Calculations on the reaction of adsorbed RuH with adsorbed H to give adsorbed Ru and adsorbed H2 on the Al-terminated (100) surface of RuAl with RPBE//rev-vdW-DF2 (remark: this method puts whole depositions too far uphill) yield a surface reaction energy ΔE, each adsorbate in its own cell of 0.49 eV.
Calculations on C2/m β-Ga2O3 with 8.33% Sn-for-Ga substitution (3.2×10²¹ dopants per cm³) (periodic neutral impurity centers of C_1h symmetry, 6 O in the first coordination shell, pristine r2SCAN lattice vectors, non-SOC calculation) with HSE06 on r²SCAN geometries (remark: this method missed its lab check) yield a rigid-band blue shift of the absorption edge of the undoped host at the same electron density of 1.958 eV, an optical effective mass of the undoped host in the rigid-band approximation at the same electron concentration of 0.564 m_0 and an unscreened plasma frequency ħω_p (rigid-band model of the undoped host, same electron density) of 2.78 eV.
With r2SCAN, we obtain for an In atom (bonded to 5 O and 1 H; to 6 O without the defect; 1.94 Å from the defect) at an O vacancy holding two H (charge +2; as one H on metal and a hydroxyl; the missing O was bonded to 1 In and 3 Zn; nearest metals Zn at 1.9 Å, In at 1.9 Å, Zn at 2.0 Å, Zn at 3.1 Å and Zn at 3.2 Å) in InGaZnO4 in a low-density amorphous state at 4.75 g/cm³ (remark: such values missed their lab check, which had only other elements; a learned potential made the glass) an indium-115 quadrupolar coupling C_Q of 85 MHz and an asymmetry η_Q of the quadrupole coupling tensor of 0.71.
With LDA, we obtain for perovskite SrTiO3 with 4 Ba for Sr in 8 formula units (one quasi-random cell, (001) film at -3% biaxial strain, space group P42mc, pseudocubic axes a ≤ b) (remark: not checked against measurements; for one orientation of the dopants; the cell is polar, so this may be a frozen ferroelectric's response; omits the quantum motion that keeps real SrTiO3 non-polar; includes local shifts around the defects) an ionic dipole moment per unit volume from formal charges of 32.9 μC cm⁻².
Calculations on C6H6 adsorbed on W(110) (1.78 nm² of surface per periodic cell) with optB88-vdW//rev-vdW-DF2 (remark: not checked against measurements; at best metastable in rev-vdW-DF2; a forced packing, past saturation) yield an average E_ads at 3.4 adsorbates/nm², negative for exothermic adsorption of -1.36 eV.
With a collision-limit estimate on r²SCAN-D4//PBE0-D3(BJ), we obtain for the gas-phase reaction TaF4(NHtBu) → TaF4 + NHtBu (remark: not checked against measurements) a log10 of an upper bound on the high-pressure rate constant in s⁻¹ at 200 °C of -20.8, a log10 of an upper bound on the high-pressure rate constant in s⁻¹ at 300 °C of -13.7 and a log10 of an upper bound on the high-pressure rate constant in s⁻¹ at 400 °C of -8.7.
Calculations on the gas-phase dissociative electron attachment e⁻ + SiEt(NMe2)3 → SiEt(NMe2)2⁻ + NMe2 with PBE0-D3(BJ)//ωB97X-D3(BJ) (remark: not checked against measurements) yield a thermodynamic threshold energy at 0 K of 3.09 eV.
With r²SCAN+rVV10, we obtain for RP Sr5Ti4O13 ((001) film clamped to the lattice of SrRuO3, space group Ccc2, the ideal Ruddlesden-Popper cell's axes a ≤ b) (remark: not checked against measurements; its symmetry isn't settled) a unit-cell dimension a of 3.910 Å, a b of 3.910 Å, a cell parameter along the c axis of 35.780 Å, a V/Z of 273.46 Å3 and an average M–X–M angle between connected octahedra of 177.7 °.
Calculations on the reaction SiH(NMe2)3 → Si(NMe2)3* + H* (SiH(NMe2)3 = tris(dimethylamino)silane) at a full inhibitor layer of aniline (bound by aniline → C6H6N* + ½ H2; 1.9 per nm²) on bare Ru(0001) slab (1.57 nm² supercell, gas pressure 10 Pa) with transition-state theory on rev-vdW-DF2//r²SCAN+rVV10 (remark: not checked against measurements; assumes that the H is carried off; from a constrained structure, not a true saddle; with estimated vibrations) yield a log10 of net reaction events per site per second at 150 °C, disregarding competing reactions of 1.0, a log10 of net reaction events per site per second at 250 °C, disregarding competing reactions of 0.0 and a log10 of net reaction events per site per second at 350 °C, disregarding competing reactions of -0.6.
Calculations on the N-for-O substitutional defect in an m-HfO2(010) MIM capacitor (Mo(110) electrodes, excess O of 5.6 × 10¹⁴ atoms/cm²) (in the m-HfO2 dielectric, 4.5 Å from the terminating plane of the electrode at interface 1, first shell of 3 Hf, density per area 9.4×10¹³ cm⁻²) with HSE06 (remark: one site in one model; only its sign was checked against measurements) yield a ΔΦ_B,n (> 0 when the effective work function increases) of 0.36 eV.
Calculations on a PKA on the C sublattice of carborundum (SiC) (space group F-43m) (one simulation of a primary knock-on atom with 4 bonds to silicon, 0 K cell of 184 atoms, launched with 20.6 eV roughly 3° off [111] and 68° from head-on toward a bonded neighbor, launch line passing 1.6 Å from the silicon atom 3.2 Å ahead) with RPBE on r²SCAN geometries (remark: not checked against measurements) yield a highest potential energy of any trajectory frame, referenced to the ideal crystal of 16.32 eV.
Calculations on gaseous PdO(OH) (name: hydroxooxopalladium) with ωB97X-D3(BJ) yield an ω_harm (mode 1 of 6, numbered by increasing wavenumber) of 132 cm-1, an ω_harm (mode 2 of 6, numbered by increasing wavenumber) of 177 cm-1, an ω_harm (mode 3 of 6, numbered by increasing wavenumber) of 622 cm-1, an ω_harm (mode 4 of 6, numbered by increasing wavenumber) of 642 cm-1, an ω_harm (mode 5 of 6, numbered by increasing wavenumber) of 727 cm-1 and an ω_harm (mode 6 of 6, numbered by increasing wavenumber) of 3901 cm-1.
With PBEsol, we obtain for w-AlN with 12.5% of the cation sites occupied by Mg and 12.5% by Hf (dopants in every other c-plane only) (variable-cell relaxation to zero stress, Al36Mg6Hf6N48 supercell) a longitudinal bulk acoustic wave velocity along the c axis, open circuit of 8.23 km s⁻¹.
With scalar-relativistic CCSD(T), we obtain for the Au + Hg system (two neutral atoms in free space) (state: lowest found, energy reference: free atoms) (remark: not checked against measurements) an interatomic potential energy U(r) at r = 2.6 Å of -0.491 eV.
Calculations on CuBi (space group Pmma) (r2SCAN cell and atomic positions, with c > a > b) with PBEsol + Boltzmann transport with a constant relaxation time (remark: the same calculation in r2SCAN missed its lab check on Hall coefficients for a constant mean free path; without dispersion, so weakly bound layers or chains may lie too far apart; so anisotropic that a polycrystal's value can lie far from the mean) yield an ordinary low-field Hall coefficient R_H for B ∥ a at 295 K (negative for electrons) of 2.64 ×10⁻¹⁰ m³/C, an ordinary Hall coefficient R_0 at 295 K in a weak field parallel to b (negative for electron-like carriers) of -7.68 ×10⁻¹⁰ m³/C, a low-field ordinary Hall coefficient R_H at 295 K for B ∥ c of 1.08 ×10⁻¹⁰ m³/C and an ordinary ⟨R_H⟩ (295 K, B → 0, orientation average) of -1.32 ×10⁻¹⁰ m³/C.
Calculations on water attack on cluster-modeled GaP (Ga(OH)2(H2O)-PH2) with Ga-P bond rupture in aqueous solution (hydrolysis in pure H₂O, 4 explicit waters in addition to the reactants) with ωB97M-V/C-PCM//B3LYP-D4 (remark: this method missed its lab check; includes the metal's uptake of water; the metal may hold too few waters) yield a free energy of the pre-reaction complex with respect to the isolated reactants at 25 °C of -18.5 kJ mol⁻¹, a Gibbs energy of the first transition state relative to the separated reactants (2 H transfers, 25 °C) of 59.3 kJ/mol, a G_INT − ΣG(isolated reactants) at 25 °C for the intact-bond intermediate with nothing new on the metal apart from water of 0.2 kJ mol⁻¹ and a free energy of the product complex with respect to the isolated reactants at 25 °C of -15.6 kJ mol⁻¹.
Calculations on the reaction RhO(CH2CHCH2)* → Rh(CH2CHCH2)* + O* on Rh(211) with harmonic transition-state theory on RPBE//rev-vdW-DF2 yield a log10 of the forward rate constant in s⁻¹ at 200 °C of 9.7, a log10 of the forward rate constant in s⁻¹ at 300 °C of 10.4, a log10 of the forward rate constant in s⁻¹ at 400 °C of 10.8 and a common logarithm of the rate constant of the back reaction in s⁻¹ per site, at 300 °C and unit coverages of 6.8.
With r²SCAN+rVV10, we obtain for a polar Pca2_1 Hf0.5Zr0.5O2(001) slab between two RuAl(110) electrodes held at the same potential (6 cation planes thick, ordered alloy, CsCl-type RuAl strained to fit the film, abrupt single-domain model, polarization counted from cubic fluorite, at the interface that the polarization points away from) (remark: not checked against measurements) an areal number density of film O to electrode Al contacts of 7.6 per nm², a minimum distance between O in the film and Al in the electrode of 1.83 Å, a mean interfacial bond length between film O and electrode Al of 1.86 Å, an areal number density of film O to electrode Ru contacts of 11.4 per nm², a minimum distance between O in the film and Ru in the electrode of 2.14 Å and a mean interfacial bond length between film O and electrode Ru of 2.22 Å.
With optB86b-vdW, we obtain for a 5-layer stack of BN in Ab Ca Ab Ca Ac stacking (atomic planes listed from the bottom, A/B/C for anions and a/b/c for cations) (remark: not checked against measurements) a valence band maximum with respect to the top-surface vacuum level of -6.009 eV and an E_CBM − E_vac (top side) of -1.707 eV.
With r²SCAN+rVV10, we obtain for HfCp2Cl2 adsorbed on TiN(111), with a full layer of O in the places of the next N, and H on one O in three (coverage 1.08 per nm², intact) (remark: an idealized termination) an adsorbate net charge from Bader analysis of 0.04 e and a work function change upon adsorption of 0.38 eV.
Calculations on the product complex of the gas-phase silylation Ni(CH2CHCH2)Cp + SiH4 → Ni(SiH3)Cp + CH3CHCH2 (spin singlet) with PW6B95-D3(BJ)//ωB97X-D3(BJ) (remark: not checked against measurements) yield a H(298 K) − ΣH(free reactants, 298 K) of -56.6 kJ mol⁻¹.
Calculations on wurtzite AlN co-doped with Ga (16.7% of cation sites) and Lu (16.7% of cation sites) (σ = 0, single SQS configuration, Al32Ga8Lu8N48) with r2SCAN (remark: not checked against measurements) yield an a-axis length of 3.223 Å and a unit-cell edge c of 5.100 Å.
Calculations on substitutional Cl on the O site in amorphous In-Ga-O (In:Ga = 1:2) (site-averaged, Fermi level at the conduction band minimum (n-type limit), ½Cl2 and ½O2 references) with DD-PBE0 (remark: a learned potential made the glass; not checked against measurements; some of its traps are shallow in r2SCAN, and may ionise in a larger cell) yield an E^f (q = -1) of 2.87 eV.
With HSE06, we obtain for oxygen vacancy with 2 incorporated hydrogen atoms near the interface of amorphous HfO2 on amorphous InGaZn4O7 (z = 0.6 Å into amorphous InGaZn4O7, with z = 0 at interface 1) (remark: one site in one model) a total spin magnetization in charge state +2 of 0.00 μ_B.